Calculations on sulfur substituting for oxygen in bixbyite indium(III) oxide (Ia-3) (charge +1, spin 1/2, about C1 symmetry, nucleus: S with 4 In at 2.36 to 2.81 Å and 1 O at 2.38 Å, part of the defect and with the most spin) with PBEsol on HSE06 geometries (remark: this charge is never the stable one) yield a quadrupole coupling eQVzz/h of ³³S of -23.6 MHz and a net spin on the atom (in its Voronoi cell) of 0.390 electrons.

With r2SCAN on HSE06 geometries, we obtain for sulfur substituting for oxygen in monoclinic InGaZnO$_4$ (IGZO) (P2/m) (Ga and Zn ordered in rows, charge +3, spin 1/2, on the O site with 3 In and 1 Zn at a mean 2.12 Å, about C1 symmetry, nucleus: S with 1 O at 1.63 Å, 1 Zn at 2.37 Å and 1 In at 2.49 Å, part of the defect and with the most spin) (remark: this charge is never the stable one) a quadrupole coupling eQVzz/h of ³³S of 43.4 MHz and a net spin on the atom (in its Voronoi cell) of 0.465 electrons.

Calculations on a substitutional sulfur atom neighboring a substitutional carbon atom in diamond cubic silicon (Fd-3m) (charge +1, spin 1/2, about C3v symmetry, nucleus: S with 3 Si at 2.30 to 2.31 Å, part of the defect, 3.21 Å from the atom with the most spin) with DD-PBE0 on HSE06 geometries (remark: sensitive to the k-mesh) yield a quadrupole coupling eQVzz/h of ³³S of 23.6 MHz and a net spin on the atom (in its Voronoi cell) of 0.016 electrons.

With DD-PBE0 on HSE06 geometries, we obtain for sulfur substituting for oxygen in baddeleyite-type hafnia (charge +3, spin 1/2, on the O site with 3 Hf at a mean 2.08 Å, about C1 symmetry, nucleus: S with 2 O at 1.70 to 1.98 Å and 3 Hf at 2.49 to 2.84 Å, part of the defect and with the most spin) (remark: this charge is never the stable one; the sign means little, as η is near 1) a quadrupole coupling eQVzz/h of ³³S of -50.9 MHz.

Calculations on sulfur substituting for nitrogen in beta-silicon nitride (charge -2, spin 1/2, on the N site with 3 Si at a mean 1.74 Å, about C1 symmetry, nucleus: S with 2 Si at 2.21 to 2.22 Å, part of the defect, 2.21 Å from the atom with the most spin) with HSE06 (remark: this charge is never the stable one) yield a quadrupole coupling eQVzz/h of ³³S of 13.8 MHz, a field-gradient asymmetry η of 0.22, a net spin on the atom (in its Voronoi cell) of 0.137 electrons, a net s spin on the atom (in its PAW sphere) of 0.003 electrons, a net p spin on the atom (in its PAW sphere) of 0.081 electrons and a net d spin on the atom (in its PAW sphere) of 0.004 electrons.